First-principles data

Experiment gives Si (Fd-3m) a defect level above the valence band of 0.4 eV (for W, donor, probably interstitial) and a defect level above the valence band of 0.4 eV (for W, donor, interstitial W, DLTS). With r2SCAN with HSE06 band edges, we obtain for interstitial W in diamond cubic Si (Fd-3m) (remark: a lower state may be missing; spin-orbit coupling matters here, and is left out; less sure for a partly filled d or f shell) a transition level above valence band (+1/0) of 0.42 eV and a transition level below conduction band (+1/0) of 0.72 eV.

With DFT-HSE06, we obtain for the V$_{\mathrm{Al}}$ defect in zinc-blende AlAs (F-43m, no. 216) (lowest-energy structure taken separately for each charge) (remark: the same atoms are lower as another defect; the spin is unsure; not checked against measurements) a transition level above valence band (+1/0) of 0.09 eV, a pressure coefficient of the transition level's height above the valence band (+1/0) of -66 meV/GPa and a pressure coefficient of the transition level's depth below the conduction band (+1/0) of 45 meV/GPa.

With dielectric-dependent range-separated hybrid r2SCAN, we obtain for As on Se's site in free-standing monolayer 2H-MoSe2 (remark: such values missed their lab check) a transition level above valence band (0/-1) of 0.82 eV, a transition level below conduction band (0/-1) of 1.62 eV and a transition level relative to the vacuum level (0/-1) of -5.17 eV.

Measurements on Ge (Fd-3m) find a defect level below the conduction band of 0.228 eV (for Ti, double acceptor, -/2-, substitutional, apparent activation energy, DLTS). Calculations on Ti on Ge's site in diamond-cubic Ge (Fd-3m) (net spin 1 μB at charge -1 and 2 μB at charge -2, in a metastable form at charge -1) with HISS (remark: it has rearranged away from the named sites; a lower state was found; this level is far from its measurements; this method missed its lab check) yield a transition level above valence band (-1/-2) of 1.03 eV and a transition level below conduction band (-1/-2) of 0.03 eV.

Calculations on S_Zr in free-standing monolayer 1T-ZrS$_2$ with DFT-HSE06 (remark: an unsure charge correction; such values missed their lab check) yield a transition level above valence band (+2/0) of 0.28 eV, a transition level below conduction band (+2/0) of 1.77 eV and a transition level relative to the vacuum level (+2/0) of -6.83 eV.

With HISS, we obtain for the Pt$_{\mathrm{Hf}}$ defect in Hf1 O4 Zr1 (Pc, no. 7) (net magnetization 1 μB (q = +1), 0 μB (q = 0)) (remark: this method missed its lab check) a transition level above valence band (+1/0) of 1.45 eV and a transition level below conduction band (+1/0) of 5.04 eV.

Calculations on the Ru$_{\mathrm{i}}$ defect in alpha-GeTe with r2SCAN+rVV10 with HSE06 band edges (remark: a lower state may be missing; spin-orbit coupling matters here, and is left out; less sure for a partly filled d or f shell; this method missed its lab check) yield a transition level above valence band (+1/0) of 0.02 eV and a transition level below conduction band (+1/0) of 0.70 eV.

Calculations on Al on Sc's site in cubic Sc2O3 (Ia-3) (on the 8a site with 6 O neighbours at a mean 2.12 Å) with r2SCAN with HSE06 band edges + a polaron self-interaction correction (remark: the host's gap may be too narrow) yield a transition level above valence band (+1/0) of 0.67 eV and a transition level below conduction band (+1/0) of 5.02 eV.